DFT results

crystal & system & method & remark & result \\
\hline
COD overlayer on Ir(111) & 1.61 nm² cell, cod: 1,5-cyclooctadiene & rev-vdW-DF2 & - & electron work function at a surface coverage of 2.5 nm⁻² 4.44 eV; average net Bader charge on each adsorbate at 2.5 nm^-2 -0.19 e; electron work function at a surface coverage of 3.1 nm⁻² 4.62 eV; average net Bader charge on each adsorbate at 3.1 nm^-2 -0.15 e \\
pristine Ru(0001) & inhibitor layer of butanoic acid (bound by nPrCOOH → C4H7O2* + ½ H2), 1.57 nm² cell, 0.6 molecules per nm² & r2SCAN+rVV10 & - & surface work function 4.62 eV \\
pristine Cu(111) & inhibitor layer of (diethylamino)trimethylsilane (bound by SiMe3(NEt2) → SiC7H18N* + ½ H2), 1.48 nm² cell, 0.7 molecules per nm² & r2SCAN+rVV10 & this layer may not form & surface work function 3.27 eV \\
pristine Mo(110) & full inhibitor layer of ethanethiol (bound by EtSH → C2H5S* + ½ H2), 1.54 nm² cell, 5.9 molecules per nm² & r2SCAN+rVV10 & - & surface work function 2.60 eV \\
an adlayer of CO on Si-terminated hexagonal MoSi2(10-11) & 1.07 nm² cell & rev-vdW-DF2 & the surface itself rearranges; at best metastable in rev-vdW-DF2 & electron work function at a surface coverage of 13.1 nm⁻² 6.41 eV; average net Bader charge on each adsorbate at 13.1 nm^-2 -0.70 e \\
COD overlayer on Rh(111) & 1.57 nm² cell, cod: 1,5-cyclooctadiene & rev-vdW-DF2 & - & electron work function at a surface coverage of 2.5 nm⁻² 3.82 eV; average net Bader charge on each adsorbate at 2.5 nm^-2 -0.18 e; electron work function at a surface coverage of 3.2 nm⁻² 4.31 eV; average net Bader charge on each adsorbate at 3.2 nm^-2 -0.17 e \\